Simulation summary

S on N's site next to a vacancy of N in wurtzite AlN (P63mc) (charge +1, spin 1/2, about C1 symmetry, nucleus: Al with 2 N at 1.87 to 1.88 Å and 1 S at 2.27 Å, with the most spin) was studied in HSE (remark: the isotropic part lacks core polarization), where its a_iso(²⁷Al) equals 286 MHz and its b(²⁷Al) = (A∥ − A_iso)/2 equals 22.4 MHz.
Au on Ni's site in amorphous Ni60Nb40 (mean over sites) was studied in PBEsol on r2SCAN geometries (remark: the same calculation in r2SCAN missed its lab check; a learned potential made the glass; only 2 sites gave a value; sites were chosen for an easy hop of the host's atom), where its difference in vacancy-mediated diffusion activation energy from Ni self-diffusion, taken as barrier difference less vacancy binding energy equals -0.37 eV.
Within GGA-PBEsol, wurtzite GaN with Be on 4.17% of the cation sites and Ge on 4.17% of the cation sites (stress-free, one quasi-random Ga44Be2Ge2N48 cell) (remark: the same calculation in r2SCAN+rVV10 missed its lab check) is found to have a high-frequency dielectric constant perpendicular to the c axis of 5.82 and an ε∞ parallel to c of 6.01.
the reactant complex of the gas-phase ligand exchange ReF6 + Zn(C2H5)2 → Re(C2H5)F5 + Zn(C2H5)F (doublet) was studied in PBE0-D3(BJ)//ωB97X-D3(BJ) (remark: not checked against measurements; strong spin-orbit coupling is left out), where its 298 K enthalpy referenced to the isolated reactants equals -12.4 kJ mol⁻¹.
the reaction SiHCl3* → SiCl3* + H* on Si-terminated CoSi2(111) precovered with 3.4 (EtCp) per nm² (1.49 nm² cell) was studied in RPBE//rev-vdW-DF2 (remark: the layer has a lower arrangement that the search missed; the barrier may be too high, as the path starts above the reactants' lowest state; the layer rearranges into a higher form than its reference, and a lower one may exist; the barrier may be too low, as DFT didn't follow the whole path), where its apparent activation barrier, referenced to the gas-phase reactant equals 3.28 eV.
layered hexagonal ZnO with its layers held flat and Se on 4.17% of the anion sites (stress-free, Zn48O46Se2 cell) was studied in GGA-PBEsol (remark: not checked against measurements), where its unit-cell parameter a equals 3.426 Å and its lattice constant c equals 4.607 Å.
the reaction (CH₃)₂NNH₂* → N(CH₃)₂* + NH₂* on Ru(0001) precovered with 1.9 (Cp) per nm² (1.59 nm² cell) was studied in harmonic transition-state theory on r2SCAN+rVV10//rev-vdW-DF2 (remark: the same calculation in rev-vdW-DF2 missed its lab check on clean surfaces' barriers; any barrier to entering the layer is left out; may be too fast, as any rise to the separated fragments isn't counted), where its log10(sr) at 300 °C, with sr the reactive sticking coefficient without blocking by the layer equals 0.0.
The reaction O-H* + O-La(C5H5)2* → (O)2La(C5H5)* + CpH (later ligand exchange; following O-H* + LaCp3 → O-La(C5H5)2* + CpH; the grafted La is bonded to one O and two OH of the surface) on amorphous SiO2 with 4.1 OH per nm² (1.45 nm² cell) was studied in rev-vdW-DF2//r2SCAN+rVV10 (remark: not checked against measurements; one patch of a glass that a learned potential made), where its ΔE_rxn (to separated products) equals 0.73 eV, its ΔEr to the adsorbed state, before desorption equals -0.05 eV and its desorption energy of the gas-phase product equals 0.78 eV.
Within RPBE//rev-vdW-DF2, the reaction Ni(tmeda)Cl2* → Ni(tmeda)Cl* + Cl* on Al/Ni-terminated NiAl(110) precovered with 3.0 CH3CH(CH2)CH3 per nm² (1.64 nm² cell, tmeda: tetramethylethylenediamine) (remark: the barrier may be far too high, as the path may not begin at the reactant's lowest pose; may be bound too weakly, as this method favours another spin) is found to have an ETS(covered) − ETS(clean), both relative to the gas phase of 2.21 eV.
the reaction Si₃H₈* → SiH₃SiH₂SiH₂* + H* on Si-terminated PtSi(011) (axes b < a < c) precovered with 5.1 F per nm² (1.58 nm² cell) was studied in harmonic transition-state theory on r2SCAN+rVV10//rev-vdW-DF2 (remark: the same calculation in rev-vdW-DF2 missed its lab check on clean surfaces' barriers), where its log10 of the reverse rate constant in s⁻¹ at 300 °C, per site at unit coverages equals 8.9.
Fe on Zr's site in ZrC (Fm-3m) (rich limits set by the pure elements or spontaneous vacancies, ignoring other compounds) was studied in r²SCAN (remark: not checked against measurements), where its heat of solution of bulk iron at the Zr-rich limit equals 4.25 eV and its heat of solution of bulk iron at the C-rich limit equals 3.10 eV.
Zn_Al near the a-Al₂O₃/a-InGa₃Zn₂O₈ interface (0.2 Å into the amorphous InGa3Zn2O8 from interface 1, at a site bonded to 5 O) was studied in HISS (remark: one site in one model; a metastable level in HSE06; the same calculation in HSE06 missed its lab check), where its Et − Ev (0/-1), a-InGa₃Zn₂O₈ equals 1.19 eV.
Within r2SCAN ΔSCF on HSE06 geometries, an O atom (bonded to 4 Hf at 2.08 to 2.27 Å; 2.6 Å from the defect's centre; 2.5 Å into the monoclinic HfO2 from the interface) at an O vacancy (charge +2; 3.4 Å into the monoclinic HfO2 from the interface) in a stack of monoclinic HfO2(001) on amorphous SiO2 (remark: atoms' shifts narrowly missed their lab check; one small model of the interface; atoms move off their sites; the defect has rebonded away from its first site) is found to have an O 1s BE shift vs. the mean BE inside defect-free m-HfO₂ of 1.01 eV.
Within HSE, interstitial boron near the interface between amorphous Al₂O₃ and the underlying amorphous InGaZn₄O₇ (1.2 Å into the amorphous InGaZn4O7 from interface 1, bonded to 3 O at charge +3, bonded to 3 O at charge +1, Fermi level at the VBM of amorphous InGaZn4O7, against α-rhombohedral B) (remark: one site in one model; not converged with the cell's size; its depth differs with its charge; not checked against measurements) is found to have an E_f (q = +3) of -8.99 eV and an E_f (q = +2) of -4.09 eV.
Within r2SCAN + T-matrix and Boltzmann transport, substitutional silver on the silicon site in 4H-silicon carbide (P6₃mc) (4H polytype, hexagonal (h) Si site, charge -1, 2 unpaired electrons, no free-carrier scattering, 1e20 defects/cm³, 300 K, relaxation-time approximation) (remark: this method missed its lab check on dopants that give free carriers; the defect's scattering is probably a little low; leaves out scattering by the defect's spin or reorientation; may not be converged in the phonon mesh; rough, as its electronic state depends on the k-points; the force constants are rough; sensitive to a small gap between the defect's levels) is found to have a phonon frequency at 50% thermal conductivity accumulation of 2.1 THz and a Λph at 50% cumulative κph of 520 nm.
Within ωB97X-D3(BJ), the homogeneous gas-phase protolytic reaction between IrCl₃ and H₂O₂ producing Ir(OOH)Cl₂ and HCl is found to have a ΔS‡(298 K, 1 bar) from separated reactants on the triplet surface of -167.6 J/(mol K) and a ΔZPVE from separated reactants to the transition state on the triplet PES of -8.0 kJ mol⁻¹.